Calculated properties

Crystal  System  Functional  Remark  Segregation energy from an interstitial site in bulk NiSi2 (negative if bound) [eV]
interstitial F at the coincident interface between NiSi₂(111) with Si termination and TiN(111) with N termination  most stable interstitial site that displaces no host atom, one solute atom per 0.88 nm², matched at 7:12 surface cells, rotated by 10.9°, TiN strained by -2.8% and -2.8%  r²SCAN  not checked against measurements; an idealized interface, with no sites tried inside the TiN  -2.11